Crystal & Space group & Case & Theory & Average volume per atom [Å³ per atom] \\
\hline
Fe$_3$PtNi & P4mm & ε_[001] = +2.4%, uniaxial & DFT-PBEsol & 12.1 \\